DFT results

Compound	Symmetry	Case	Method	Electron affinity [eV]
cadmium monoantimonide(010) slab	#61	12.4 Å film	GGA-PBEsol	4.04